| compound | symmetry | method | remark | energy of mixing from Pb3Mg2Se2Te3 and Sn3Mg2Se2Te3 in the Immm structure [meV/atom] |
|---|---|---|---|---|
| Sn2PbMg2Se2Te3 | Immm | PET-MAD-S 1.6 (machine-learned potential) | doubtful: the cell and its end members may not have kept one structure | 2.812 |